First-principles data

VTaGe (space group I4/mmm, no. 139) / LDA / mean density of states in a window of roughly ±0.2 eV centred on E$_{F}$: 0.892 states/eV per atom